{"formula": "Ru2IrRhCo", "sg": "C2/c", "xc": "r2SCAN", "electronic density of states near the Fermi level (within about 0.4 eV) [states/eV per atom]": 1.016, "degree of spin polarisation around EF [%]": -7.80, "maximum atom-resolved spin moment [μ_B]": 1.603}
{"formula": "Be12Au intermetallic", "sg": "I4/mmm", "case": "neutral N interstitial, 52-site supercell", "xc": "r2SCAN", "electronic density of states near the Fermi level (within about 0.4 eV) [states/eV per atom]": 0.189}
{"formula": "Au3Ag", "sg": "I4/mmm", "xc": "HSE06", "electronic density of states near the Fermi level (within about 0.4 eV) [states/eV per atom]": 0.229}
{"formula": "TiCoSi (titanium cobalt silicide)", "sg": "P-62m", "case": "Bi at the Co position, on 1 of 9 sublattice sites", "xc": "LDA", "electronic density of states near the Fermi level (within about 0.4 eV) [states/eV per atom]": 0.737}